Crystal  System  Functional  Remark  Result
one Al atom on free-standing monolayer GaSe with one Se vacancy in the upper face  where it lands from above  r²SCAN+rVV10  this method missed its lab check  Δz from the sheet mid-plane (positive upward) 2.89 angstrom
one Sn atom on free-standing monolayer 1H-WSe2 with two neighbouring Se vacancies in the upper face  where it lands from above  r²SCAN+rVV10  this method missed its lab check  Δz from the sheet mid-plane (positive upward) 2.30 angstrom
lone iridium adatom on suspended monolayer 1H-MoS₂ with one Mo and three of its coordinating S atoms missing, cut from the upper surface  at the highest point of the minimum-energy path through the sheet  r²SCAN+rVV10  the top is a crossing of two electronic states  Δz from the sheet mid-plane (positive upward) -0.12 angstrom; Bader charge of Ir -0.14 e; r_min(Ir–S) 2.28 angstrom; r_min(Ir–Mo) 2.94 angstrom; energy cost of deforming the sheet 1.57 eV
single Sn atom on suspended single-layer 1T-ZrS₂ with one V_S in the top face  at its adsorption site for approach from above  r²SCAN+rVV10  this method missed its lab check  Δz from the sheet mid-plane (positive upward) 2.52 angstrom
single Au atom on freestanding monolayer h-BN with one N vacancy  at its adsorption site for approach from above  r²SCAN+rVV10  this method missed its lab check  Δz from the sheet mid-plane (positive upward) 1.84 angstrom
single K atom on suspended single-layer 1T-SnS₂ with one V_S in the top face  adsorption minimum, atom coming from beneath the sheet  r²SCAN+rVV10  this method missed its lab check  Δz from the sheet mid-plane (positive upward) -3.92 angstrom
one Mo atom on free-standing monolayer h-BN with a Stone-Wales defect  where it lands from below  r²SCAN+rVV10  this method missed its lab check; the atom heals the defect  Δz from the sheet mid-plane (positive upward) -1.49 angstrom
single Ti atom on suspended single-layer 1T-HfS₂ with one V_S in the top face  at the highest point of the minimum-energy path through the sheet  r²SCAN+rVV10  -  Δz from the sheet mid-plane (positive upward) -0.41 angstrom; Bader charge of Ti 1.38 e; Hirshfeld magnetic moment of Ti 0.72 Bohr magnetons; total magnetisation 2 Bohr magnetons; r_min(Ti–S) 2.31 angstrom; r_min(Ti–Hf) 2.87 angstrom
lone zinc adatom on suspended monolayer 1H-MoSe₂ with one Mo and three of its coordinating Se atoms missing, cut from the upper surface  adsorption minimum, atom coming from beneath the sheet  r²SCAN+rVV10  this method missed its lab check  Δz from the sheet mid-plane (positive upward) -1.04 angstrom
one Ni atom on a free-standing 1H-MoS₂ sheet with an O impurity on one S site of the upper surface  adsorption minimum, atom coming from beneath the sheet  r²SCAN+rVV10  this method missed its lab check  Δz from the sheet mid-plane (positive upward) -2.52 angstrom
one Cr atom on free-standing monolayer 1T-ZrS2 with one S vacancy in the upper face  where it lands from below  r²SCAN+rVV10  this method missed its lab check  Δz from the sheet mid-plane (positive upward) -2.06 angstrom
isolated Bi atom on defective free-standing ML 1H-NbS₂ (one V_S, upper S sublayer)  adsorption minimum, atom coming from beneath the sheet  rev-vdW-DF2  the same calculation in r2SCAN+rVV10 missed its lab check  Δz from the sheet mid-plane (positive upward) -3.14 angstrom